DFT results

initially bare Mo(100), after adsorbing 2.5 F per nm², 0.79 nm² cell / r²SCAN+rVV10 (remark: r2SCAN+rVV10's magnetism here may be an artefact; this method missed its lab check on level shifts) / change in work function from the unmodified surface: 0.42 eV